Calculated properties

| crystal | symmetry | case | method | remark | result |
|---|---|---|---|---|---|
| gaseous TiCl3⁻ | - | triplet, anion of: titanium trichloride | ωB97X-D3(BJ) | - | Hirshfeld charge on the Ti atom 0.16 e; least positive Hirshfeld charge on one Cl atom -0.40 e; most positive Hirshfeld charge on one Cl atom -0.37 e; Hirshfeld spin population on the Ti atom 1.88; lowest Hirshfeld spin population on one Cl atom 0.02; highest Hirshfeld spin population on one Cl atom 0.05 |
| antipolar orthorhombic (Pbca) Hf0.5Zr0.5O2 with Ti on 6.25% of the cation sites | - | clamped to the polar phase's (001) plane at 0% biaxial strain, in its own lowest orientation, one quasi-random Hf15Zr15Ti2O64 cell | r2SCAN+rVV10 | - | effective coordination number of Ti 6.4; mean bond length of Ti 2.044 Å; effective coordination number of Hf 6.9; mean bond length of Hf 2.133 Å; effective coordination number of Zr 6.8; mean bond length of Zr 2.144 Å |
| amorphous SiBCN containing 8 atomic percent hydrogen (modeled as Si28B24N54C8H10) | - | one Kr atom | transition-state theory on PBE0-D3(BJ) on r2SCAN+rVV10 geometries | not checked against measurements; the glass is a bond-switching model; may hold only below about 10^5 Pa; uncertain by an order of magnitude or more; a real film may be far more permeable | log10 of the permeability in mol/(m s Pa) (dilute gas, 25 °C, median over 5 cells) -49.1 |
| quartz (silica) | P3_221 | P substitutional on Si (PSi), lowest-energy configuration for each charge state | DD-r2SCAN | not checked against measurements | transition level above valence band (+1/-1) 7.86 eV; pressure coefficient of the transition level's height above the valence band (+1/-1) 62 meV/GPa; pressure coefficient of the transition level's depth below the conduction band (+1/-1) 67 meV/GPa |
| one Ag atom on free-standing graphene with a divacancy | - | - | HSE06+rVV10 on r2SCAN+rVV10 geometries | not checked against measurements; leaving the opening costs more | barrier to pass through the sheet from its deepest site 2.21 eV |
| Ti(CH3CH(CH2)CH3)F3 adsorbed on Al-terminated Al3Ti(110) | - | - | RPBE//rev-vdW-DF2 | the same calculation in rev-vdW-DF2 missed its lab check | formation energy (against Ti(s), CH4(g), HF(g) and H2(g)) -1.95 eV |
| gaseous BrCl | - | name: bromine monochloride | ωB97M-V//ωB97X-D3(BJ) | not checked against measurements; spin-contaminated | anion vertical detachment energy 3.95 eV |
| romarchite (tin monoxide) | - | interstitial B (B_i) | DD-RSH-CAM | - | distance from the B atom to its nearest neighbour, O (charge +1) 1.35 Å |